DFT results

| Crystal | System | Theory | Remark | ⁹³Nb Fermi contact hyperfine coupling a_iso [MHz] |
|---|---|---|---|---|
| monoclinic hafnium oxide | Nb-S pair (Nb_Hf–S_O), charge 0, spin 1/2, on the O site with 3 Hf at a mean 2.08 Å, about C1 symmetry, nucleus: Nb with 6 O at 2.09 to 2.23 Å and 1 S at 2.31 Å, part of the defect and with the most spin | PBEsol on HSE06 geometries | transition-metal guests' couplings missed their lab check; much of the isotropic part may be the PAW potential's error; the PAW potential put a test molecule's isotropic part far off; the orbital term is left out, and may be large | -120 |